First-principles data

Formula; System; Method; Remark; Result
N migration at Ir(111) (toward the bulk); initial state: most stable surface site, final state: most stable subsurface site down to 2.15 Å, moving atom: the most weakly adsorbed of 3 N per cell (5.2 nm⁻²), others remain adsorbed; RPBE + harmonic transition-state theory on rescaled rev-vdW-DF2 geometries and vibrations; "not checked against measurements; metastable, as a structure with two adatoms bonded lies lower"; "base-10 logarithm of the rate constant in s⁻¹ at 200 °C -11.5; base-10 logarithm of the rate constant in s⁻¹ at 300 °C -7.3; base-10 logarithm of the rate constant in s⁻¹ at 400 °C -4.3"
hydrogenated amorphous silicon, with 10% H (modelled as H12Si108); one Ne atom, at one cell's lowest site, centred 2.47 Å from the nearest atom of the undisturbed glass, closest contact Ne to H 2.41 Å; r²SCAN+rVV10; "not checked against measurements; a learned potential made the glass; bonds of the glass change"; "E_sol (vs. free gas, < 0 if bound) 0.15 eV; change in zero-point energy on dissolution 0.01 eV"
a-HfO2 surface, no adsorbates; reaction Hf(HCOO)3* + HCOOH(g) → Hf(HCOO)4* + H* (on O) at a top Hf atom (originally bonded to 5 O), cell area 1.19 nm²; r²SCAN+rVV10; "not checked against measurements; a state may be metastable; one patch of a glass that a learned potential made"; reaction energy of the ligand uptake step -1.23 eV
the transition state of the gas-phase reaction Al(CH3)3 + cyclo[NHSiH2NHSiH2] → Al(cyclo[NSiH2NHSiH2])(CH3)2 + CH4; "singlet path; second reactant: a molecular model of a silazane ring of two Si; surface modeled: silicon nitride"; ωB97X-D3(BJ); -; "bond-breaking Al···C distance 2.14 Å; order of the breaking aluminum-carbon bond from Mayer analysis 0.65; bond-breaking H···N distance 1.28 Å; order of the breaking hydrogen-nitrogen bond from Mayer analysis 0.39; bond-forming Al···N distance 1.93 Å; Mayer bond order of the incipient Al···N bond 0.59"